Simulation summary

TiCoAgAl (P4mm)
functional: r²SCAN
DOS near E_F (about ±0.2 eV): 0.868 states/eV per atom
⟨v_F⟩: 2.501 10⁵ m/s

lutetium orthovanadate (LuVO4) (P2/c), (001) facet, film 7.6 angstroms in thickness
functional: r²SCAN
calculated E_g: 2.75 eV
expt.: bulk LuVO4 (I41/amd): band gap = 3.8 eV (single crystal)